| compound | symmetry | system | method | optical constant n of the film at a wavelength of 193 nm | imaginary refractive index k of the film at 193 nm |
|---|---|---|---|---|---|
| Ho6OsO12 | #148 | gap: own, wavelength: 193, period: 100, width: 30, height: 150 | r2SCAN with the gap of VASP's r2SCAN, with independent particles | 2.60 | 0.45 |
| α-MnMoO4 | - | gap: HSE06, wavelength: 193, period: 100, width: 30, height: 150 | r2SCAN+U with the gap of HSE06, with independent particles | 2.21 | 1.32 |
| stannite CuZn2GaSe4 | #121 | gap: HSE06, wavelength: 193, period: 100, width: 30, height: 250 | r2SCAN with the gap of HSE06, with independent particles | 2.93 | 1.59 |
| luzonite-type In3GaAs4 | P-43m | gap: own, wavelength: 193, period: 100, width: 30, height: 150 | r2SCAN with the gap of VASP's r2SCAN+rVV10, with independent particles | 1.24 | 2.50 |
| VMo2O6 | #136 | gap: HSE06, wavelength: 193, period: 100, width: 30, height: 150 | r2SCAN, with independent particles | 1.72 | 1.01 |
| Sr2V3O9 | #9 | gap: HSE06, wavelength: 193, period: 100, width: 30, height: 200 | r2SCAN+U with the gap of HSE06, with independent particles | 2.29 | 1.10 |
| CsCl-type MgRh | Pm-3m | gap: HSE06, wavelength: 193, period: 100, width: 30, height: 150 | PBEsol, with independent particles | 1.04 | 1.21 |
| B2 CoAl | - | gap: HSE06, wavelength: 193, period: 100, width: 30, height: 150 | r2SCAN, with independent particles | 2.65 | 2.11 |